DFT results

| Formula | Symmetry | System | Theory | Remark | Result |
|---|---|---|---|---|---|
| Ni5Zn3GaAs | Cm | (31-2) surface | r2SCAN | on the second side of (31−2), next to Ni, at a higher saddle than the lowest, with the bond at 1.14 Å | transition-state energy E<sub>TS</sub> for dissociative adsorption of H<sub>2</sub> (r²SCAN) -0.01 eV |
| RaNiC<sub>2</sub> | P4/nmm, #129 | (100)-oriented surface | r2SCAN | on (100), next to Ni and Ra, at a higher saddle than the lowest, with the bond at 0.82 Å | transition-state energy E<sub>TS</sub> for dissociative adsorption of H<sub>2</sub> (r²SCAN) 0.15 eV |
| Ni<sub>2</sub>Al<sub>2</sub>Si | P-3m1, #164 | (11-20)-oriented surface | r2SCAN | on (11−20), next to Ni | transition-state energy E<sub>TS</sub> for dissociative adsorption of H<sub>2</sub> (r²SCAN) 0.08 eV; r2SCAN dissociative adsorption energy of H<sub>2</sub> (adjacent fragments) -0.55 eV |